Compound  Space group  System  Theory  ΔH_f [eV/atom]
YIn7O12  R-3  -  r²SCAN  -2.07
MgInSbTe  Pmn21  -  r²SCAN+rVV10  -0.56
HgIn2O4  Fd-3m  -  r²SCAN+rVV10  -1.47
Ir4Zn  I4/m  -  r²SCAN  -0.07
Lu2Sc4ReN8  C2/m  -  r²SCAN  -1.63
Sc4VC4  C2/m  -  r²SCAN  -0.53
Co3WN4  I-42m  -  r²SCAN  -0.11
Ti9GeAs8  P-6m2  -  r²SCAN+rVV10  -1.01
Ru3Ge  P63/mmc  -  r²SCAN  0.11
SnNb3O6  P63/mcm  treated as non-magnetic  r²SCAN  -2.32
Y4Ta11ReO36  P1  -  r²SCANh  -3.22
Ti3Ru2Ag2  I4/mmm  -  r²SCAN  -0.41